Computed values

* MnAl2Sb2(PO4)6 (R-3): r2SCAN+U Al quadrupolar coupling magnitude 0.265 MHz, highest Al NQR frequency 0.079 MHz, antimony electric field gradient (V$_{zz}$) 1.90 ×10²¹ V/m², EFG asymmetry (Sb) 0.00, Sb quadrupolar coupling magnitude 25.0 MHz, highest Sb NQR frequency 7.50 MHz
* LiCeEuSe3 (Cmcm): r2SCAN+rVV10 spontaneous magnetization 0.60 T
* GeMo$_6$Pt (No. 200): r2SCAN meta-GGA ε″ (interband, 0.5 eV) 105, ε″ (interband, 0.75 eV) 75, ε″ (interband, 1 eV) 74, ε″ (interband, 1.25 eV) 48, ε″ (interband, 1.5 eV) 49, ε″ (interband, 2 eV) 43
* CrH$_{18}$I$_7$N$_6$ (No. 12): r2SCAN+U+rVV10 chromium electric field gradient (V$_{zz}$) -1.13 ×10²¹ V/m², EFG asymmetry (Cr) 0.17, Cr quadrupolar coupling magnitude 4.08 MHz, highest Cr NQR frequency 2.05 MHz